Calculated properties

We ran PBE0-D3(BJ)//ωB97X-D3(BJ) on gaseous Ru(CO)2(tBu-dad) (name: dicarbonyl(1,4-di-tert-butyl-1,4-diazabutadiene)ruthenium) (remark: not checked against measurements) and found that its vertical detachment energy (VDE) of the anion is 1.81 eV. When H2O adsorbed on Mo(110) with an Cl precoverage of 8.9 nm⁻² (slab area 1.12 × 10⁻¹⁴ cm² per cell) is calculated with optB88-vdW//rev-vdW-DF2 (remark: the same calculation in rev-vdW-DF2 missed its lab check on clean surfaces; it binds differently on the clean surface), the change in adsorption energy relative to the clean surface (positive = weaker binding) is 0.50 eV. We ran one-shot HSE06 on r2SCAN+rVV10 orbitals and geometries on a free-standing (111) film of 6 cation layers cut from monoclinic (P21/c) Hf0.5Zr0.5O2 (Hf and Zr in alternate planes, bare, doped with 2 La for Hf and 1 O vacancy per 49 Å² cell, dopants in the second cation layer) (remark: the same calculation in r2SCAN+rVV10 missed its lab check) and found that its ΔE_seg referenced to the film's central layers (negative if exothermic) is -0.753 eV per La. When a pair made of an In atom occupying a Sn lattice site and interstitial H (In_Sn–H_i) in rutile tin dioxide (charge +1, spin 1/2, about C1 symmetry, nucleus: O with 2 Sn at 2.17 to 2.18 Å and 1 In at 2.30 Å, with the most spin) is calculated with r2SCAN on HSE06 geometries, the eQV_zz/h at the ¹⁷O nucleus is -8.60 MHz and the integrated spin magnetization in the atom's Voronoi volume is 0.677 electrons. We ran rev-vdW-DF2 on Ni2(C8H20O4Sb)4(s) (P-1 phase, molecular solid, 1 formula unit in each primitive cell) and found that its mass per unit volume is 1.829 g/cm^3. We ran r2SCAN+rVV10 on the reaction Al-O + NH3 → Al-NH2 + H-O of one molecule with one Al-O bond in amorphous-phase Al2SiO5 (minimum over the sampled bonds of this type) (remark: this method missed its lab check on reaction energies; a learned potential made the glass; the search is unsure in glasses with a metal; the attacked bond doesn't fully break) and found that its net reaction energy E_rxn (reference: molecule in vacuum and empty glass matrix, negative values favorable) is -1.21 eV. When a single Cr adatom at a B step (with a triangular microfacet) of Ir(111) is calculated with transition-state theory on PBEsol with r2SCAN+rVV10's prefactor (remark: the same calculation in r2SCAN+rVV10 missed its lab check on barriers; the prefactor is assumed, and may be tenfold off), the interlayer mass-transport rate per path, exchange mechanism, downward, at 25 °C is 9.1 s⁻¹, the interlayer mass-transport rate per path, exchange mechanism, downward, at 100 °C is 1800 s⁻¹, the interlayer mass-transport rate per path, exchange mechanism, downward, at 250 °C is 740000 s⁻¹ and the interlayer mass-transport rate per path, exchange mechanism, downward, at 400 °C is 2.1e+07 s⁻¹. When a C atom (in a molecule with no bond to the surface; bonded to H, 2 C and Ru; one of 5 alike) of intact adsorbed (2,4-dimethylpentadienyl)(ethylcyclopentadienyl)ruthenium on β-Si3N4(0001) with 6.0 NH2 and 6.0 NH per nm² (coverage 0.67 per nm²) is calculated with PBEsol ΔSCF on r2SCAN+rVV10 geometries (remark: not checked against measurements), the core-level C 1s binding-energy shift (relative to C bonded to H, 2 C and Ru in gaseous Ru(EtCp)(dmpd), a mean over 5 such atoms) is -0.60 eV. When the band of the scissor of AsH2 bonded to Ge (one mode per cell) at the reacting site after the step AsH3(g) → AsH2* + H* (at the two atoms of one dimer (bare Ge and bare Ge)) on clean Si(001)-2×1, with its top two layers of Ge (computational cell 2.4 nm² in area) is calculated with r2SCAN+rVV10 (remark: the product may have lower forms), the harmonic frequency is 970 1/cm and the harmonic wavenumber after deuteration (H → D) is 690 1/cm. We ran r2SCAN+rVV10 on rescaled rev-vdW-DF2 geometries on outward migration of atomic nitrogen at the aluminum-terminated (100) surface of RuAl (9.8 N/nm² adlayer (7 per cell), initial state: weakest-bound atom at its most stable site up to 2.15 Å deep, final state: at its most stable surface site, others adsorbed throughout) (remark: not checked against measurements; not the effective barrier, as the route passes a lower minimum that would trap the atom) and found that its energy of the saddle point relative to the starting site, without zero-point energy is 2.19 eV. We ran r2SCAN meta-GGA on an O atom (bonded to 1 In and 3 Zn; 3.51 Å from the defect) at an O vacancy holding one H (charge -1; as H on metal; the missing O was bonded to 1 In and 3 Zn; nearest metals Zn at 1.9 Å, Zn at 2.0 Å, Zn at 2.1 Å, In at 2.2 Å and Zn at 3.1 Å) in a-InZnO (In:Zn = 1:3) (remark: not checked against measurements; a learned potential made the glass; it may ionize in a larger cell; metals trap two of the electrons, and in HSE06 such forms are almost never as stable as charge +1; without the cell's charged background, about 0.2 eV higher per unit of positive charge; with the core hole its sign may differ) and found that its initial-state contribution to the O 1s binding energy shift from the average over O atoms in the defect-free film is -0.32 eV and its initial-state O 1s core-level binding energy shift relative to the same atom in the defect-free structure is -0.15 eV. When interstitial H near the interface of SiO2 on relaxed Si0.25Ge0.75(001) (d = 1.5 Å from interface 2 into a-SiO2, bonding: 1 O (q = +1), 1 Si (q = -1)) is calculated with HSE06 hybrid DFT (remark: one site in one model; the H stays a proton, with its electrons on the stack's own atoms; its depth differs with its charge; this method missed its lab check), the ε(0/-1) − E_VBM, Si0.25Ge0.75 is 0.61 eV, the (0/-1) charge transition level below the CBM of Si0.25Ge0.75 is 0.22 eV, the (0/-1) charge transition level above the VBM of amorphous SiO2 is 4.99 eV and the conduction band minimum of amorphous SiO2 minus the (0/-1) charge transition level is 2.48 eV. When TiBr4 + PH3 → Ti(PH2)Br3 + HBr (gas-phase protonolysis) is calculated with transition-state theory with Eckart tunneling on PBE0-D3(BJ)//ωB97X-D3(BJ) (remark: the same calculation in ωB97M-V missed its lab check on rates), the log10(k∞/cm³ molecule⁻¹ s⁻¹) at 100 °C is -31.1, the log10(k∞/cm³ molecule⁻¹ s⁻¹) at 200 °C is -27.2, the log10(k∞/cm³ molecule⁻¹ s⁻¹) at 300 °C is -24.6 and the log10(k∞/cm³ molecule⁻¹ s⁻¹) at 400 °C is -22.7. We ran HSE06 on r2SCAN geometries on an extra Mo atom in amorphous MgAl2O4 (charge +2, Fermi level at mid-gap, mean over cells' lowest sites) (remark: not checked against measurements; a learned potential made the glass) and found that its solution energy (atomic Mo reference) is -2.66 eV. We ran HSE06 hybrid DFT on a pair made of Si on the C site and the C self-interstitial (Si_C–C_i) in 4H-silicon carbide (4H polytype, charge +1, spin 1/2, on the quasi-cubic site of C, about Cs symmetry, nucleus: Si with 3 C at 1.85 to 1.87 Å and 1 Si at 2.18 Å, 2.93 Å from the atom with the most spin, mean of 2 alike) (remark: this charge is never the stable one) and found that its integrated spin magnetization in the atom's Voronoi volume is 0.040 electrons, its s-projected spin magnetization within the atom's PAW sphere is 0.006 electrons, its net p-electron spin within the atom's projector augmented-wave sphere is 0.017 electrons and its d-projected spin magnetization within the atom's PAW sphere is 0.002 electrons. We ran r2SCAN molecular dynamics on the recoil ejection of MoO from the surface of O-substituted monolayer MoS2 (8.6 O per nm² on S sites) (single trajectory, E_recoil = 18.8 eV, MoO with its bridging ligands kicked collectively along the outward normal, 3 Mo–S + 2 Mo–O + 2 O–Mo bonds to the surface, Mo depth 1.63 Å below the top atom, cell area 1.40 nm², 0 K) and found that its sphere-integrated magnetic moment on the MoO fragment after 86.98 fs is 2.59 μ_B, its sphere-integrated magnetic moment on the MoO fragment after 107.1 fs is 2.51 μ_B, its sphere-integrated magnetic moment on the MoO fragment after 129.14 fs is 2.98 μ_B, its sphere-integrated magnetic moment on the MoO fragment after 153.56 fs is 2.76 μ_B, its sphere-integrated magnetic moment on the MoO fragment after 179.08 fs is 2.85 μ_B and its sphere-integrated magnetic moment on the MoO fragment after 206.17 fs is 3.02 μ_B. We ran r2SCAN meta-GGA on an O atom (bonded to 1 Ga and 2 Zn; 2.72 Å from the defect) at interstitial H (charge +1; as a hydroxyl; nearest metals Ga at 2.3 Å, Zn at 2.4 Å, Ga at 2.4 Å, Ga at 2.6 Å and Zn at 2.7 Å) in a-GaZnO (Ga:Zn = 1:2) (remark: such values missed their lab check; a learned potential made the glass) and found that its ¹⁷O C_Q is 3.29 MHz and its quadrupolar asymmetry is 0.78. When HF2⁻-mediated Si–Ge bond breaking with NH4⁺ participation in the SiGe model compound Si(OH)3-GeH3 in water (associative route in 1 M pre-associated etchant with 3 extra explicit solvent waters) is calculated with LC-ωPBE-D3(BJ)/SMD//B3LYP-D4 (remark: this method missed its lab check; the change with temperature is unreliable; ωB97M-V's barriers for Ge and SiGe are far above those from measured etch rates), the base-10 logarithm of the per-bond Eyring rate in s⁻¹ at 80 °C and a pre-associated etchant concentration of 1 mol L⁻¹ is 2.3. We ran transition-state theory on r2SCAN+rVV10 on the reaction SiH3(NiPr2) → SiH3* + NiPr2* (dissociative adsorption) on bare W(110) (1.13 nm² cell) (remark: this method missed its lab check on barriers) and found that its log10 of the surface reaction rate constant in s⁻¹, starting from the adsorbed state, at 100 °C is 5.7, its log10 of the surface reaction rate constant in s⁻¹, starting from the adsorbed state, at 200 °C is 7.2, its log10 of the surface reaction rate constant in s⁻¹, starting from the adsorbed state, at 300 °C is 8.2 and its log10 of the surface reaction rate constant in s⁻¹, starting from the adsorbed state, at 400 °C is 8.9. We ran rev-vdW-DF2//r2SCAN+rVV10 on the reaction SnCl2(g) → SnCl2* (addition to dangling bonds; the Sn atom bridges the two sites) at the two atoms of one dimer (bare Ge and bare Ge) on otherwise saturated Cl/Si(001)-(2×1) surface (simulation box cross-sectional area: 2.36 nm2) (remark: not checked against measurements) and found that its reaction energy relative to the separated reactants is -0.75 eV. When the gas-phase protolysis MoHCp(CO)3 + HCOOH → Mo(HCOO)Cp(CO)3 + H2 is calculated with ωB97M-V//ωB97X-D3(BJ) (remark: this method missed its lab check on activation energies), the ΔH‡(298 K) relative to separated reactants on the singlet surface is 162.9 kJ mol⁻¹. When Ni(iPr-dad) adsorbed on Al-terminated Ni2Al3(10-11) (iPr-dad: 1,4-diisopropyl-1,4-diazabutadiene) is calculated with r2SCAN+rVV10//rev-vdW-DF2 (remark: the same calculation in rev-vdW-DF2 missed its lab check), the energy of formation from Ni(s), CH4(g), NH3(g) and H2(g) is 5.59 eV. We ran HSE06 ΔSCF on r2SCAN+rVV10 geometries on a C atom (in C8H24N4Ta; bonded to 3 H and N; one of 8 alike) of the adsorbed product of the step O-H* + Ta(NMe2)5 → O-Ta(NMe2)4* + HNMe2 on amorphous HfO2 with 6.7 OH per nm² (coverage 0.84 per nm²) (remark: its lab check passed, but had no case like this; one small patch, and a learned potential made the glass; the product may have lower forms) and found that its binding energy Eb of the carbon 1s level with respect to the vacuum level of the surface without adsorbates (calibrated to one measured line) is 290.48 eV. When a Zr atom (in C11H24N3Zr; bonded to 3 N and 5 C, and to O of the surface) of reacted ZrCp(NMe2)3 (turned into C11H24N3Zr (with H from the slab, on O)) on amorphous Al2O3 with 7.2 OH per nm² (coverage 0.45 per nm²) is calculated with r2SCAN on r2SCAN+rVV10 geometries (remark: one small patch, and a learned potential made the glass; the surface is metastable, as it has a lower form; other products may be lower), the Bader charge on Zr in the ground state is 2.33 e, the Bader charge on Zr in the core-hole state, including the charge of the hole is 2.21 e and the adsorbate Bader electron gain in the core-hole state (overstates charge transfer) is 0.16.